Compound  Space group  System  measured  Functional  Remark  Result
YScGaN3  P3m1  -  -  PBEsol  -  Θ<sub>D</sub> (elastic) 544.1 K
ZnIn<sub>2</sub>Te<sub>4</sub>  I-4  biaxially strained by -1% in the (001) plane  unstrained ZnIn2Te4 (defect chalcopyrite, I-4): a = 6.122, c = 12.24 Å (298 K), density 5.83 g/cm³  LDA  -  unit-cell parameter a 5.979 Å; unit-cell parameter c 12.30 Å; mass density 6.083 g cm⁻³; nearest-neighbor distance averaged over all atoms 2.665 Å; minimum first-shell coordination distance d<sub>min</sub> of Zn 2.617 Å; longest Zn–neighbour distance in the first coordination sphere 2.617 Å
FeAl  Pm-3m  +0.8% biaxial strain in the (001) plane  -  PET-OMat-S (machine-learned potential)  -  minimum optical phonon frequency ω<sub>min</sub> at the Γ point (imaginary modes negative) 335.9 cm-1
ZnGeN2  P21/c  +0.75% biaxial strain in the (001) plane  -  MACE-MPA-0 (machine-learned potential)  -  strain energy per atom 1.157 meV per atom; average in-plane normal stress (+ tensile, − compressive) 1.967 GPa
ordered Hf<sub>0.2</sub>Ti<sub>0.8</sub>N  Immm  at 8 GPa  -  PBE  -  unit-cell parameter a 3.024 Å; b-axis length 4.283 Å; unit-cell parameter c 15.13 Å; mass density 7.457 g cm⁻³; nearest-neighbor distance averaged over all atoms 2.112 Å; minimum first-shell coordination distance d<sub>min</sub> of Hf 2.141 Å
Cd<sub>2</sub>Hg<sub>2</sub>STe<sub>3</sub>  Pm  +2.4% equibiaxial strain in (100), other strain components zero  -  PBEsol  -  strain energy per atom 10.44 meV per atom; average in-plane normal stress (+ tensile, − compressive) 2.049 GPa
B1 RbCl  -  at 1 GPa  RbCl (rock salt, Fm-3m) at ambient pressure: band gap 8.5 eV (mostly low-temperature values)  PBE0  -  calculated band gap E<sub>g</sub> 7.2 eV
Ge<sub>3</sub>Hf<sub>3</sub>N<sub>8</sub>  C2  -  -  PBEsol  -  mass density 8.356 g cm⁻³; nearest-neighbor distance averaged over all atoms 1.888 Å; unit-cell parameter a 9.493 Å; b-axis length 7.529 Å; unit-cell parameter c 6.652 Å; cell angle beta (conventional cell) 133.7 degrees
Mn<sub>2</sub>TlSb<sub>2</sub>  Iba2  -  -  PBE  -  magnetic moment 0.0 μ_B/atom
VReTe4  P-6m2  at 0.5 GPa  -  LDA  -  magnetic moment 0.1 μ_B/atom
Hg₄SSeTe₂  Pmm2  -  -  PBE  -  formation enthalpy 0.0 eV per atom
Ti2Ga  P63/mmc  -1% uniaxial strain along [11-20]  -  TPSS  -  near-Fermi-level density of states (DOS, window half-width ≈ 0.2 eV) 1.163 states/eV per atom
HfTi<sub>3</sub>Si<sub>3</sub>Ge  Pm  +2% strain applied along the [001] axis  -  revPBE  -  calculated band gap E<sub>g</sub> 0.0 eV
hexagonal ZnS  -  wurtzite starting geometry  -  PET-OMat-S+D3(BJ) (machine-learned potential)  -  total energy with respect to the P63mc structure (form 1) 2.19 meV per atom
Ga  I-43d  +3% uniaxial strain along [110]  -  PBEsol  -  near-Fermi-level density of states (DOS, window half-width ≈ 0.2 eV) 0.437 states/eV per atom
ZrSi<sub>3</sub>O<sub>8</sub>  R3m  -  -  vdW-DF-C09  -  hole effective mass (harmonic mean over directions) 1.661 mₑ
SnO<sub>2</sub>  P2<sub>1</sub>/c  constrained to the TiO<sub>2</sub> lattice  -  PBEsol  -  nearest-neighbor distance averaged over all atoms 1.983 Å; ⟨d⟩ from the Sn site to its 7 NNs 2.054 Å
HfGeO<sub>4</sub>  Cmmm  -  -  PW91  -  calculated lowest direct bandgap 1.599 eV
CoVAsO<sub>6</sub>  Cc  -  -  PBEsol  -  magnetic moment 0.3 μ_B/atom
GaAl<sub>2</sub>N<sub>3</sub>  Immm  +1.6% [100] uniaxial strain, lateral dimensions fixed  -  PBEsol+D3(BJ)  -  hole effective mass (harmonic mean over directions) 0.718 mₑ
In2GaAlO6  Cm  -  -  MACE-MPA-0 (machine-learned potential)  without LO-TO splitting  highest phonon wavenumber at q = 0 (without LO–TO splitting) 723 cm-1
ordered Ta<sub>0.5</sub>Nb<sub>0.5</sub>Co<sub>3</sub>  P4/mmm  biaxially strained by -1.2% in the (100) plane  -  SevenNet-0 (machine-learned potential)  -  average volume per atom 12 Å³/atom
Pd  Fm-3m  at 4.5 GPa  -  PBE  -  near-Fermi-level density of states (DOS, window half-width ≈ 0.2 eV) 2.206 states/eV per atom; average band velocity magnitude at E<sub>F</sub> 2.848 10⁵ m/s
BVO<sub>4</sub>  I-4  -  -  r²SCAN  doubtful  hole effective mass (harmonic mean over directions) 2.205 mₑ